Crystal  Symmetry  Method  Result
ordered TlIn0.5Al0.5Te2  P4/nbm, tetragonal  r2SCAN+rVV10  bulk modulus 28 GPa
LiMg2GaTe4  I-42m  r2SCAN  volume 32.1 Å³ per atom
macedonite (O3PbTi)  -  HSE06  calculated band gap 3.06 eV
In4Te7Se3  P2/m  r2SCAN+rVV10 with the gap of HSE06, with independent particles  highest principal refractive index at 1550 nm 3.95